First-principles data

HLE17 predicts that CuAgZnBr4 (space group P222) has a hole effective mass (harmonic mean over directions) of 1.630 m_0. DFT (PBEsol) predicts that Fe2Ge8As3P5 (space group P1) has a hole effective mass (harmonic mean over directions) of 2.144 m_0 and a median ħω of optical transitions of 2.947 eV.